We ran DFT-PBEsol on Sc_Y (q = 0) (site 1 of 2) in La12ScY3 [P4/mmm] (32-atom supercell, elemental reference states) and found that its formation energy is 0.09 eV.
When V_Zn (q = 0) (site 2 of 4) in LaMg4Zn8 [C2/m] (26-atom supercell, elemental reference states) is calculated with DFT-HSE06 (remark: doubtful: it includes the strain energy of another functional's geometry), the formation energy is 1.06 eV.
When V_B (q = 0) (8-fold site) in B2MoSc [Amm2] (28-atom supercell, elemental reference states) is calculated with DFT-HSE06 (remark: doubtful: it includes the strain energy of another functional's geometry), the formation energy is 2.82 eV.
We ran DFT-PBEsol on a neutral P vacancy (site 3 of 7) in Ga3Al5P7As [R3m] (48-atom cell, from the pure elements) and found that its formation energy is 3.48 eV.
When a neutral Ba vacancy in Ba2ScPd4Sb3 [P-4m2] (30-atom cell, from the pure elements) is calculated with r2SCAN+SOC (remark: doubtful: it includes the strain energy of another functional's geometry), the formation energy is 3.49 eV.
We ran BLYP on Sn_Rh (q = 0) (site 1 of 3) in Ga3Rh4SnSr2 [P-4m2] (30-atom supercell, elemental reference states) (remark: doubtful: it includes the strain energy of another functional's geometry) and found that its formation energy is 2.44 eV.
When a neutral Sb vacancy (10-fold site) in Au3In4Sb2 [P3m1] (36-atom cell, from the pure elements) is calculated with DFT-PBEsol (remark: doubtful), the formation energy is 0.38 eV.
When Rh_Pt (q = 0) in FePtRh2 [P4/mmm] (32-atom supercell, elemental reference states) is calculated with BEEF-vdW (remark: doubtful: it includes the strain energy of another functional's geometry), the formation energy is 0.22 eV.